First-principles data

Compound; Symmetry; Functional; Remark; Enthalpy of mixing ΔH_mix from the I-4 end members GaAl4As5 and GaAl4P5 [meV/atom]
ordered Ga0.2Al0.8As0.2P0.8; I-4; PBE+D3(BJ); doubtful: it includes the strain energy of another functional's geometry; 4.924